Computed values

r2SCAN meta-GGA predicts that the (001) face of CuGa2O10Se3 in No. 53 (terminated by O over Se) has a moment within spheres of topmost atoms (Cu) of 0.68 μB.